Calculations on CH2C(CH2)NC* → CH2CCH2* + CN* on Ni-terminated δ-Ni2Si(100) (b < a < c) with rev-vdW-DF2 yield a N-C bond length in the transition state (breaking bond) of 2.20 Å, a ν‡ (magnitude of the imaginary frequency, fixed slab) of 349 cm⁻¹, a net QTAIM charge on the adsorbate in the transition state of -0.56 e and a ZPE difference between transition state and initial state of -0.11 eV.

With rev-vdW-DF2, we obtain for CH3C(O)NC* dissociation into CH3CO* and CN* on Cu(111) a N-C bond length in the transition state (breaking bond) of 1.74 Å, a ν‡ (magnitude of the imaginary frequency, fixed slab) of 378 cm⁻¹, a net QTAIM charge on the adsorbate in the transition state of -0.77 e and a ZPE difference between transition state and initial state of -0.08 eV.